Calculated properties

Ge(100)-(2×1), with one H on each dimer atom, reaction Ge-H* + Hf(NMe2)4 → Ge-NMe2* + HfH(NMe2)3 (ligand's swap with surface hydrogen), 1.28 nm² cell by r2SCAN+rVV10 -> formed Ge-N bond length in the final state (FS) 1.86 Å